Si(001)-2×1 with all other surface sites capped by H, band of the Si-H stretch of SiH bonded to Cl and two Si (one mode per cell) at the reacting site before the step Cl* + H* → HCl(g) (with one atom from each of two neighbouring top atoms that aren't dimerised (SiH-Cl and SiH-H); each site atom also has an outer H), 2.4 nm² cell; rev-vdW-DF2 (remark: not checked against measurements); infrared intensity per cell for polarization perpendicular to the surface 0.0 km/mol
(101) surface of α-cristobalite SiO2 with 4.9 Q³ silanols/nm², band of the bend of OH bonded to Si (mixed with the skeletal bend at CH bonded to two C and Hf; Si-O stretch of OH bonded to Si; the lower in wavenumber of 2 such; one mode per cell) at the reacting site after the step O-H* + Hf(MeCp)2Me(OMe) → O-Hf(MeCp)2(OMe)* + CH4, 1.6 nm² cell; rev-vdW-DF2 (remark: not checked against measurements; the product may have lower forms); infrared intensity per cell for polarization perpendicular to the surface 34 km/mol